DFT results

When a (10-11) slab of hexagonal BiZr<sub>4</sub>Te<sub>3</sub> (P-6m2) is calculated with r2SCAN+D4, the E<sub>surf</sub> is 0.75 J m⁻². We ran r2SCAN+rVV10 on monoclinic MgTeO<sub>4</sub> (P2<sub>1</sub>/c) and found that its average volume per atom is 11.1 Å^3/atom. When cubic Zr<sub>63</sub>Cu (Im-3m) is calculated with r²SCAN, the ΔH<sub>f</sub> is 0.10 eV per atom. When the (01-11) surface of La3HgO2 (P-3m1) is calculated with r²SCAN, the workfunction is 2.40 eV. We ran HSE on tetragonal Na<sub>2</sub>BaGeO<sub>4</sub> (I-42m) and found that its computed band-gap energy is 5.29 eV. When hexagonal ScFe<sub>6</sub>Ge<sub>6</sub> (P6/mmm) is calculated with r2SCAN with the RPA's correction, the RPA-corrected mean E<sub>vac</sub> for a set of vacancies is 1.62 eV. We ran HSE06+D3 on rock-salt PbTe (Fm-3m) and found that its computed band-gap energy is 1.02 eV. Measurements on it find a band gap of 0.32 eV (direct). When the (100) facet of ordered Ba0.5Ca0.5O (I41/amd) is calculated with r²SCAN, the E<sub>surf</sub> is 0.47 J m⁻². When orthorhombic Ni<sub>2</sub>Si (Pnma) is calculated with r²SCAN, the shear modulus is 72 GPa and the Young's modulus of elasticity is 194 GPa. When it is measured, the Young's modulus is 160.88 GPa. When monoclinic MnAl<sub>31</sub>Bi<sub>16</sub>P<sub>16</sub> (C2) is calculated with r2SCAN+rVV10, the computed band-gap energy is 0.15 eV. We ran r2SCAN+rVV10 on orthorhombic TaNb (Cmmm) and found that its net magnetization is 0.00 Bohr magnetons per atom. We ran r²SCAN on triclinic Ba<sub>8</sub>MgHf<sub>12</sub>O<sub>32</sub> (P1) (no spin) and found that its crystallographic density D<sub>x</sub> is 7.24 g/cm3 and its atomisation energy per atom is 6.95 eV per atom. When anti-Ruddlesden-Popper Sr<sub>4</sub>P<sub>2</sub>O is calculated with r2SCAN+rVV10, the net magnetization is 0.00 Bohr magnetons per atom. When monoclinic BaS<sub>2</sub> (C2/c) is calculated with r2SCAN+rVV10, the net magnetization is 0.00 Bohr magnetons per atom. When LuAsO4 (I41/a) is calculated with r²SCAN, the ΔH<sub>f</sub> is -2.57 eV per atom. When trigonal BaSi<sub>2</sub> (P-3m1) is calculated with r2SCAN+rVV10, the computed band-gap energy is 0.00 eV. In experiments on BaSi2 (phase not stated), the band gap is 1.3 eV (indirect, approximate). We ran the study of adsorption in HSE06+D4 (starting from r2SCAN's structures) on the (111) surface of Zr4Pd2N (Fd-3m) and found that its adsorption energy E<sub>ads</sub> of CO calculated using HSE06 with the D4 dispersion correction is -3.49 eV. We ran HSE on triclinic NaPrF<sub>4</sub> (P1) (remark: 4f levels left out) and found that its computed minimum direct band gap is 9.59 eV. We ran r²SCAN on a neutral Sr vacancy (V<sub>Sr</sub>) in orthorhombic SrAcRh (Pnma) and found that its change in net magnetic moment per vacancy is 0.00 μB. When triclinic Ca<sub>2</sub>La<sub>2</sub>MgTi<sub>3</sub>O<sub>12</sub> (P1) is calculated with r²SCAN, the crystallographic density D<sub>x</sub> is 5.08 g/cm3, the energy relative to the most stable decomposition products is 14 meV/atom and the atomisation energy per atom is 6.59 eV per atom. We ran G₀W₀@r2SCAN on NaNd(CO3)2 (Pmc21) (remark: 4f levels left out) and found that its computed minimum direct gap minus fundamental gap from G0W0, excluding exciton binding is 0.03 eV. We ran the study of a defect in DD-RSH-CAM (with r2SCAN's lattice and size correction) on Sc on Hf's site in monoclinic HfO2 (P21/c) and found that its DD-RSH-CAM donor ionization energy is 5.28 eV, its DD-RSH-CAM acceptor ionisation energy of the defect, measured from the valence band edge is 1.59 eV and its distance of the deepest charge transition level from the closer band edge, calculated with DD-RSH-CAM is 1.59 eV. We ran r2SCAN+rVV10 on the (331) surface of Heusler Au2ZrIn (Fm-3m) and found that its E<sub>surf</sub> is 1.36 J m⁻². When the (110) surface of CuGeON (Pmc21) is calculated with r2SCAN+rVV10, the workfunction is 5.67 eV.